Computed values

At the r2SCAN with HSE06 band edges level, the point defect In_Zr in ferroelectric orthorhombic zirconia (remark: this method missed its lab check) shows a q_max (stable charge states) of 1 e and a minimum stable charge q_min of -1 e. According to r²SCAN, the point defect Ga_Al in L12 scandium trialuminide (remark: not checked against measurements) has a V_rel of -0.8 Å³, a biaxial strain coefficient of the defect formation energy ((001) plane, tensile positive), lowest value over all orientations of 7 meV/%, a maximum dE_f/dε over defect orientations for biaxial tensile strain in the (001) plane of 10 meV/%, a dE_f/dε for uniaxial stress ∥ [100] (ε > 0 in tension, min. over orientations) of 2 meV/% and a strain derivative of the defect formation energy for uniaxial stress along [100] (tensile strain positive), maximum over defect orientations of 4 meV/%. At the HSE level, the point defect As_Al in wurtzite aluminum nitride (space group P6_3mc, No. 186) (lowest-energy structure taken separately for each charge) (remark: not checked against measurements) shows a change in defect formation energy at -1.5% volumetric strain under hydrostatic deformation, charge state -2, Fermi level at the VBM of 279 meV, a change in defect formation energy at +1.5% volumetric strain under hydrostatic deformation, charge state -2, Fermi level at the VBM of -279 meV, an E_form(ε_biax = -2%) − E_form(ε_biax = 0), (001) plane, q = -2, E_F = E_V of 650 meV, an E_form(ε_biax = +2%) − E_form(ε_biax = 0), (001) plane, q = -2, E_F = E_V of -791 meV, a strain-induced shift in formation energy for the lowest-energy defect orientation, uniaxial stress along [100], -1% strain, q = -2, E_F = E_VBM of 93 meV and a strain-induced shift in formation energy for the lowest-energy defect orientation, uniaxial stress along [100], +1% strain, q = -2, E_F = E_VBM of -160 meV. At the vdW-DF2 level, Si2H6 over Ru(0001) partly covered by a (2×2) O adlayer of one-quarter monolayer in hcp threefold hollows (coverage 0.99 per nm², reacted: split into 2 × SiH2 (on O and Ru) and 2 × H (on Ru), 2 Si-H and 1 Si-Si bonds opened) (remark: not checked against measurements) shows an energy change on reactive adsorption of the gas-phase molecule (negative if exothermic) of -3.12 eV. According to rev-vdW-DF2, the reaction CH2CCCHCHC* + O* → CHCCCHCHC* + OH* on the Rh(211) surface (remark: this method missed its lab check) has an activation energy relative to the separately adsorbed reactants of 1.20 eV. At the r2SCAN+rVV10 level, a 5-atom In cluster on Si(100)-(2×1), with one H on each dimer atom (remark: this method missed its lab check; reactions weren't searched for, so a lower one may exist) shows an energy of a surface-bond-breaking form relative to the ground-state intact form of -0.34 eV. At the r²SCAN level, Al_Ga-O_i in IGZO (space group P2/m, No. 10) (Ga and Zn ordered in rows, charge +2, C1 symmetry, local vibrational mode: the 4th highest of 5, mostly of atoms other than the defect's O and Al) (remark: may lie within the host's longitudinal optical band) shows a normalized kinetic energy distribution (KED) weight in the mode for a neighboring O atom 1.82 Å away from the defect's Al of 0.40, a fractional contribution to the mode kinetic energy from an O atom in the neighbourhood of the defect of 0.21, a proportion of the vibrational mode's kinetic energy carried by an O neighbour 1.77 Å away from the Al of the defect (greater share of 2 such neighbours) of 0.13, a fractional contribution to the mode's kinetic energy from the smaller contributor of 2 oxygen atoms 1.77 Å from the defect's aluminum of 0.12 and a fraction of the mode's kinetic energy localized on the defect's Al atom of 0.04. According to scalar-relativistic Hartree-Fock, a pair of neutral Na and Co atoms in vacuum (lowest-energy state found, with respect to the isolated atoms) (remark: not checked against measurements) has an E_int at R = 0.45 Å of 803.1 eV, an E_int at R = 0.5 Å of 584.8 eV, an E_int at R = 0.6 Å of 334.9 eV, an E_int at R = 0.7 Å of 207.5 eV, an E_int at R = 0.8 Å of 133.4 eV and an E_int at R = 0.9 Å of 85.20 eV. At the r2SCAN-D4/SMD//B3LYP-D4 with no outer waters and a literature proton hydration energy level, the ionization equilibrium [Co(C6H5O2)(H2O)4]⁺ ⇌ H⁺ + [Co(C6H4O2)(H2O)4] in aqueous media (ligand, in any protonation state: catecholate) (remark: the same calculation in ωB97M-V/SMD missed its lab check; the method's mean absolute error on like measurements is 4.0 log units) shows an acid dissociation constant (pKa) at 25 °C of 5.8. According to PBEsol on r2SCAN geometries, interstitial Nb in amorphous Ta2N (atom relaxed after insertion at the largest voids, unweighted mean over sites) (remark: not checked against measurements; a learned potential made the glass; the glass settled further at some sites) has a solution energy with bulk niobium as the reference state of -0.46 eV. According to ωB97M-V//ωB97X-D3(BJ), gaseous GaH2(NiPr2) (name: (diisopropylamido)dihydridogallium) has a ΔE_relax (cation, neutral geometry → cation geometry) of -0.48 eV. At the r2SCAN+rVV10//rev-vdW-DF2 level, OH(ads) on Mo(111) (cell cross-section 1.2 nm^2) shows an average formation energy per adsorbed species at 0.8 per square nanometre, relative to H2O and H2 in the gas phase of -1.41 eV, an average formation energy per adsorbed species at 3.3 per square nanometre, relative to H2O and H2 in the gas phase of -1.54 eV, an average formation energy per adsorbed species at 5.8 per square nanometre, relative to H2O and H2 in the gas phase of -1.53 eV, an average formation energy per adsorbed species at 7.5 per square nanometre, relative to H2O and H2 in the gas phase of -1.53 eV, an average formation energy per adsorbed species at 9.2 per square nanometre, relative to H2O and H2 in the gas phase of -1.45 eV and an average formation energy per adsorbed species at 11.6 per square nanometre, relative to H2O and H2 in the gas phase of -1.31 eV.